First-principles data

CuHoIn(11-21) surface [P-62m, #189]; r2SCAN; surface energy 1.22 J/m2